Simulation summary

| Crystal | Symmetry | System | Functional | Result |
|---|---|---|---|---|
| ordered Al$_{1.5}$Ga$_{0.5}$O$_{3}$ | No. 8 | - | DFT (PBEsol) | orientationally averaged effective hole mass (harmonic average) 3.749 m0 |
| InGaPSb | No. 156 | [1$\bar{1}$00]–[11$\bar{2}$0] shear strain: +1.5% | PET-OMAD-S (machine-learned potential) | strain-induced change in total energy 0.280 meV atom⁻¹; shear stress σ$_{s}$ 0.209 GPa |
| SrAl$_{2}$HfO$_{6}$ | No. 123 | - | DFT (r2SCAN) | CBM effective mass 0.59 m0 |
| VTaO$_{4}$ | No. 119 | alternating spin-up and spin-down (101) planes | DFT (PBEsol) | maximum site-projected spin moment 1.626 μB; energy relative to the solution obtained from ferromagnetic initial spins 58.60 meV per V atom |
| Si$_{2}$GeP$_{4}$ | No. 11 | uniaxial strain ∥ [001]: +4.5% | DFT (PBE) | computed band gap E$_{g}$ 0.00 eV |
| zinc-blende InP | - | (110) in-plane biaxial strain of -1.2% | GFN1-xTB (tight binding) | strain-induced change in total energy 2.678 meV atom⁻¹; mean in-plane stress σ$_{∥}$ (positive = tensile) -1.352 GPa |
| CdI2-type SnSe$_{2}$ | - | ε = +1.5% along [11$\bar{2}$0], all other strain components zero | PBE+D3 | strain-induced change in total energy 1.820 meV atom⁻¹; uniaxial stress (+ tensile, − compressive) 1.419 GPa |
| Ba$_{2}$CdHgO$_{4}$ | No. 31 | - | DFT (PBEsol) | computed band gap E$_{g}$ 0.62 eV |